## SiH(SiH3)F-H + F⁻ (aqueous Si-H cleavage, Si cluster model), microsolvated by 3 extra waters, 1 mol/L etchant, associative route
ωB97M-V/SMD//B3LYP-D4 results
remark: this method missed its lab check; no saddle was found, so a constrained structure stands in for it
electronic energy of TS1 (Si–F bond formation) relative to the isolated reactants: -23.7 kJ/mol

## the aqueous oxidation of the Si-As bond of SiH2(OH)-AsH2 (a cluster model of arsenic-doped silicon) by H2O2 with HF, 3 further explicit waters, etchant at 1 mol/L, its parts already together, multistep oxidation
ωB97M-V/SMD//B3LYP-D4 results
remark: this method missed its lab check; no saddle was found, so a constrained structure stands in for it
electronic energy of the first saddle point (Si–O bond making with H transfer) relative to the separated-reactant asymptote: 42.2 kJ/mol

## F⁻-mediated splitting of Si(OH)F2-OSiH3 (SiO2 model cluster) at its Si–O bond under aqueous conditions, microsolvated by 4 extra waters, 1 mol/L etchant, associative route
ωB97M-V/SMD//B3LYP-D4 results
remark: this method missed its lab check; the vibrations don't confirm a saddle
electronic energy of TS1 (Si–F bond formation) relative to the isolated reactants: -54.3 kJ/mol

## In–O bond cleavage in the indium silicate cluster model [In(OH)3–OSi(OH)3]⁻ by aqueous H3PO4, 3 additional explicit water molecules, 1 M etchant, pathway in which the metal first binds the incoming group
ωB97M-V/SMD//B3LYP-D4 results
remark: this method missed its lab check; includes the metal's uptake of water; the metal may hold too few waters; forms with a further bridge, which can be much lower, were left out
electronic energy of the first transition state relative to the separated reactants (In-O forms and In-O breaks): -127.3 kJ/mol
electronic energy of TS2 (H transfer) relative to the separated reactants: -145.2 kJ/mol
Eel(product complex) − Eel(separated reactants): -154.9 kJ/mol

## the aqueous cleavage of the Si-H bond of Si(SiH3)2F-H (a cluster model of silicon) by NH2O⁻, 3 further explicit waters, etchant at 1 mol/L, associative path
ωB97M-V/SMD//B3LYP-D4 results
remark: this method missed its lab check; no saddle was found, so a constrained structure stands in for it
electronic energy of the first saddle point (Si–O bond making with H transfer) relative to the separated-reactant asymptote: -25.0 kJ/mol